First-principles data

1. Al₄CuNi₃Y₂ [P-4m2]: r2SCAN Re εr at 633 nm wavelength -8.9, absorptive part ε2 of the complex permittivity for 633 nm light 13
2. RbPuF6 [R-3]: r2SCAN+U net magnetic moment μ 0.38 μB per atom